Simulation summary

Formula & Space group & experiment & Theory & Result \\
\hline
MgNiRuP2 & I-4m2 & - & r²SCAN & interband imaginary permittivity ε″ at 0.5 eV 50; interband imaginary permittivity ε″ at 0.75 eV 38; interband imaginary permittivity ε″ at 1 eV 33; interband imaginary permittivity ε″ at 1.25 eV 30; interband imaginary permittivity ε″ at 1.5 eV 23; interband imaginary permittivity ε″ at 2 eV 15 \\
CoRu$_2$Sc$_3$Sn$_3$ & P$\bar{6}$2m & - & r²SCAN & avg. Bader vol. (Sc) 10.9 Å3; avg. Bader vol. (Co) 15.8 Å3; avg. Bader vol. (Ru) 24.0 Å3; avg. Bader vol. (Sn) 22.1 Å3 \\
Bi$_2$Ge$_3$Se$_6$ & R3m & - & HSE06 & theoretical band gap 0.0 eV \\
Cs$_2$FeH$_6$Li & P$\bar{3}$m1 & - & HSE06 & theoretical band gap 3.5 eV \\
C$_{32}$H$_{30}$Cl$_2$N$_6$Pd & C2 & - & r2SCAN+rVV10 & theoretical band gap 3.3 eV \\
AgPd$_3$Sn$_4$Sr$_2$ & P$\bar{4}$m2 & - & r²SCAN & heat of formation -0.6 eV atom⁻¹ \\
Co$_6$InTi$_5$ & Cmmm & - & r²SCAN & magnetic moment per atom 0.4 Bohr magnetons per atom \\
AuInS$_3$Zr & Cmcm & - & r²SCAN & main component V$_{zz}$ of the EFG tensor at In 13.2 ×10²¹ V/m²; asymmetry parameter of the electric field gradient at In 0.75; magnitude of the In quadrupole coupling constant 247 MHz; max. NQR freq. (In) 39.2 MHz; main component V$_{zz}$ of the EFG tensor at Zr 5.08 ×10²¹ V/m²; asymmetry parameter of the electric field gradient at Zr 0.11 \\
NbP$_{12}$Ru$_2$ & C2/c & - & r²SCAN & nearest-neighbour P–P distance 2.19 Å; minimum ruthenium–phosphorus bond distance d$_{min}$ 2.32 Å; minimum niobium–phosphorus bond distance d$_{min}$ 2.58 Å \\
anticotunnite Li$_2$S & - & bulk modulus 137 GPa (anti-PbCl2 type) & r²SCAN & incompressibility 42 GPa \\
Au$_3$HfTe$_4$ & P$\bar{4}$3m & - & r2SCAN+rVV10 & Au 5d PDOS per atom integrated over occupied states 9.7; barycentre of the filled part of the Au 5d band referenced to the Fermi energy -4.36 eV; Hf 5d PDOS per atom integrated over occupied states 3.1; barycentre of the filled part of the Hf 5d band referenced to the Fermi energy -2.53 eV; Te 5s PDOS per atom integrated over occupied states 1.9; barycentre of the filled part of the Te 5s band referenced to the Fermi energy -11.22 eV \\
InSY$_2$ & R3m & - & r2SCAN+rVV10 & reflectance at 450 nm 48 %; reflectance at 550 nm 50 %; reflectance at 633 nm 51 %; reflectance at 650 nm 51 % \\